Computed values

We ran r²SCAN with HSE06's shift on a-In0.31Sn0.31Ge0.25Si0.13O1.845 (remark: a learned potential made the glass) and found that its refractive index at a wavelength of 633 nm is 1.934.

When a-Hf0.52Zr0.31Ta0.17O2.085 is calculated with r²SCAN with HSE06's shift (remark: a learned potential made the glass), the calculated optical band gap E_g from the Tauc plot is 4.97 eV and the refractive index at a wavelength of 633 nm is 2.130.

When a-Ge17S20Se63 is calculated with r²SCAN with HSE06's shift (remark: a learned potential made the glass; this method failed a lab check: Tauc gap, between like materials), the calculated optical band gap E_g from the Tauc plot is 1.83 eV.

We ran DFT (r2SCAN) on a-AlHfYOxNy (Al:Hf:Y = 46:27:27, O:N = 54:46) (remark: a learned potential made the glass) and found that its static k value is 17.4.

When a-Ge24Se39Te37 is calculated with r²SCAN+rVV10 (remark: a learned potential made the glass), the mass density is 4.796 g cm⁻³, the Young's modulus (Y) is 17.0 GPa, the average number of nearest neighbors per atom is 2.52, the mean bond length ⟨d⟩ is 2.519 Å and the formation energy per atom is -0.0748 eV per atom.

When a-Hf0.53Nb0.33Ti0.14O2.165 is calculated with r²SCAN+rVV10 (remark: a learned potential made the glass), the mass density is 6.896 g cm⁻³, the Young's modulus (Y) is 122 GPa, the mean cation coordination number is 6.06, the mean bond length ⟨d⟩ is 2.041 Å and the formation energy per atom is -3.36 eV per atom.

When a-Ge26Sb36Te38 is calculated with r²SCAN+rVV10 (remark: a learned potential made the glass), the mass density is 5.797 g cm⁻³, the Young's modulus (Y) is 27.6 GPa, the average number of nearest neighbors per atom is 2.99, the mean bond length ⟨d⟩ is 2.775 Å and the formation energy per atom is 0.0794 eV per atom.

When a-Hf0.62Zr0.21La0.17O1.915 is calculated with DFT (r2SCAN) (remark: a learned potential made the glass), the static k value is 22.6.

When amorphous Ge24Se54Te22 is calculated with r²SCAN+rVV10 (remark: a learned potential made the glass), the mass density is 4.531 g cm⁻³, the Young's modulus (Y) is 15.6 GPa, the average number of nearest neighbors per atom is 2.50, the mean bond length ⟨d⟩ is 2.457 Å and the formation energy per atom is -0.112 eV per atom.

We ran r²SCAN with HSE06's shift on a-Hf0.88Te0.12O2 (remark: a learned potential made the glass) and found that its calculated optical band gap E_g from the Tauc plot is 4.47 eV and its refractive index at a wavelength of 633 nm is 2.080.

We ran DFT (r2SCAN) on a-Zr0.51Ta0.4Y0.09O2.155 (remark: a learned potential made the glass) and found that its static k value is 19.8.

We ran r²SCAN with HSE06's shift on a-Ge9Se72Te19 (remark: a learned potential made the glass; this method failed a lab check: Tauc gap, between like materials) and found that its calculated optical band gap E_g from the Tauc plot is 1.17 eV.

When a-Ga14Ge29Se57 is calculated with DFT (r2SCAN) (remark: a learned potential made the glass), the static k value is 15.2.

We ran r²SCAN+rVV10 on a-Al0.68Hf0.2Nb0.12O1.72 (remark: a learned potential made the glass) and found that its mass density is 5.083 g cm⁻³, its Young's modulus (Y) is 152 GPa, its mean cation coordination number is 5.18, its mean bond length ⟨d⟩ is 1.917 Å and its formation energy per atom is -3.28 eV per atom.

When a-Ge18Se33Te49 is calculated with r²SCAN+rVV10 (remark: a learned potential made the glass), the mass density is 4.975 g cm⁻³, the Young's modulus (Y) is 16.7 GPa, the average number of nearest neighbors per atom is 2.46, the mean bond length ⟨d⟩ is 2.577 Å and the formation energy per atom is -0.0264 eV per atom.

When amorphous Nb41Ti25Te34 oxide is calculated with DFT (r2SCAN) (remark: a learned potential made the glass), the static k value is 23.0.

When a-Ge22S78 is calculated with r²SCAN with HSE06's shift (remark: a learned potential made the glass), the refractive index at a wavelength of 1550 nm is 2.012.

We ran DFT (r2SCAN) on amorphous Hf66Y34 oxynitride with 30% N (remark: a learned potential made the glass) and found that its static k value is 21.2.

We ran r²SCAN with HSE06's shift on a-Ge44Sb14Se18Te24 (remark: a learned potential made the glass; this method failed a lab check: Tauc gap, between like materials) and found that its calculated optical band gap E_g from the Tauc plot is 0.380 eV.

When a-As5S79Te16 is calculated with DFT (r2SCAN) (remark: a learned potential made the glass), the static k value is 8.97.

We ran r²SCAN with HSE06's shift on a-Ta0.36Nb0.33Al0.31O2.19 (remark: a learned potential made the glass) and found that its calculated optical band gap E_g from the Tauc plot is 4.57 eV and its refractive index at a wavelength of 633 nm is 1.984.

We ran DFT (r2SCAN) on a-SiLaAlOxNy (Si:La:Al = 76:15:9, O:N = 79:21) (remark: a learned potential made the glass) and found that its formation energy per atom is -2.605 eV per atom.

When Al15Co7Zr78 amorphous alloy is calculated with DFT (r2SCAN) (remark: a learned potential made the glass), the mass density is 6.201 g cm⁻³, the average number of nearest neighbors per atom is 12.3, the mean bond length ⟨d⟩ is 3.107 Å and the formation energy per atom is -0.0740 eV per atom.

When a-Hf0.62Ba0.3Al0.08O1.66 is calculated with r²SCAN+rVV10 (remark: a learned potential made the glass), the mass density is 7.442 g cm⁻³, the Young's modulus (Y) is 89.8 GPa, the mean cation coordination number is 6.30, the mean bond length ⟨d⟩ is 2.322 Å and the formation energy per atom is -3.57 eV per atom.

When amorphous Al39Ta31Ti30 oxide is calculated with r²SCAN with HSE06's shift (remark: a learned potential made the glass), the calculated optical band gap E_g from the Tauc plot is 4.33 eV and the refractive index at a wavelength of 633 nm is 2.049.

When a-Ge21Sb10Se33Te36 is calculated with r²SCAN with HSE06's shift (remark: a learned potential made the glass), the refractive index at a wavelength of 1550 nm is 3.519.

When a-SiBOxNy (Si:B = 63:37, O:N = 55:45) is calculated with r²SCAN with HSE06's shift (remark: a learned potential made the glass), the calculated optical band gap E_g from the Tauc plot is 4.91 eV and the refractive index at a wavelength of 633 nm is 1.661.

We ran r²SCAN with HSE06's shift on a-Zr0.65Ga0.19Ta0.16O1.985 (remark: a learned potential made the glass) and found that its calculated optical band gap E_g from the Tauc plot is 4.93 eV and its refractive index at a wavelength of 633 nm is 2.169.

We ran r²SCAN+rVV10 on amorphous Zn68Ga20In12 oxide (remark: a learned potential made the glass) and found that its mass density is 5.615 g cm⁻³, its Young's modulus (Y) is 92.3 GPa, its mean cation coordination number is 4.39, its mean bond length ⟨d⟩ is 1.989 Å and its formation energy per atom is -1.67 eV per atom.

When a-In0.46Sn0.24Zn0.2Ga0.1O1.52 is calculated with DFT (r2SCAN) (remark: a learned potential made the glass), the static k value is 14.4.

When a-SiAlLaTaOxNy (Si:Al:La:Ta = 39:30:19:12, O:N = 80:20) is calculated with a learned potential, the mass density is 4.283 g cm⁻³, the number density n is 73.57 atoms/nm³ and the mean cation coordination number is 4.838.

When a-Zn0.55Ga0.32In0.13O1.225 is calculated with r²SCAN+rVV10 (remark: a learned potential made the glass), the mass density is 5.617 g cm⁻³, the Young's modulus (Y) is 96.0 GPa, the mean cation coordination number is 4.45, the mean bond length ⟨d⟩ is 1.977 Å and the formation energy per atom is -1.74 eV per atom.